First-principles data

[DFT-r2SCAN] CaNiSn (space group Pnma): electron velocity at the Fermi level = 4.47 10⁵ m/s